First-principles data

HgZn2 (Fd-3m) | r2SCAN+rVV10 | volume 17 Å³ per atom